Simulation summary

SnO2 glass, reaction Sn-O + H2 → Sn-H + H-O of one molecule with one Sn-O bond, at one 1.93 Å bond picked for a low transition state and for a low product, with the attacked Sn bonded to 5 O, and the leaving O to 2 Sn at an angle of 128° to the bond, at the transition state by r2SCAN+rVV10 (remark: a learned potential made the glass; reducing the cations instead may be far more favourable; the attacked bond doesn't fully break) → QTAIM charge of the attacked Sn center 2.51 e, atoms-in-molecules (AIM) net charge of the leaving oxygen -1.19 e, Bader charge on the attacking H atom of the molecule -0.28 e, net atomic charge of the transferred H from Bader analysis 0.32 e